Simulation summary

At the HSEsol level, Zr2HfCu3 (P4/mmm) shows a volume of 16.8 Å³ per atom.